Simulation summary

| crystal | case | functional | remark | result |
|---|---|---|---|---|
| AlCl₃* dissociation into AlCl₂* and Cl* on Al-terminated Al₃Ta(110) with 5.7 preadsorbed I atoms per nm² | supercell area of 1.4 nm² | optB88-vdW//rev-vdW-DF2 | the same calculation in rev-vdW-DF2 missed its lab check on clean surfaces' barriers; it binds differently on the clean surface | transition-state destabilization relative to the clean surface, both energies referenced to the gas (positive = less stable) 1.14 eV |
| (101) surface of α-cristobalite SiO₂ with a single-silanol density of 4.9 nm⁻² | Zr atom (in C12H29O4Zr; bonded to 4 O, and to 2 O of the surface) of reacted Zr(OiPr)4 (turned into C12H29O4Zr (with H from the slab, on O)), surface concentration Γ = 0.61 nm⁻² | HSE06 ΔSCF on r2SCAN+rVV10 geometries | its lab check passed, but had no case like this; its calibration, in a metal, may not carry over; other products may be lower; less sure for a transition metal in a compound | Zr 3d5/2 binding energy (referenced to the vacuum level of the adsorbate-free surface, calibrated to one measured line) 186.73 eV |